Computed values

At the r²SCAN level, CdHg₅S₂Se₄ in P1, triclinic (+1% (001) biaxial strain, out-of-plane dimension fixed) (remark: without LO-TO splitting) shows a highest optical phonon frequency at Γ of 254 cm-1.
According to MEAM (force field), Cu₂Ni in P-3m1, trigonal (+2.25% strain applied along the [11-20] axis) (remark: without LO-TO splitting) has a highest optical phonon frequency at Γ of 240 cm-1.
At the HSE06 level, Al₄As₃N in Amm2, orthorhombic (biaxially strained by +2% in the (010) plane) (remark: without LO-TO splitting) shows a highest optical phonon frequency at Γ of 561 cm-1.
At the rVV10 level, HfPtTe₆Zr in P3m1, trigonal (remark: without LO-TO splitting) shows a highest optical phonon frequency at Γ of 208 cm-1.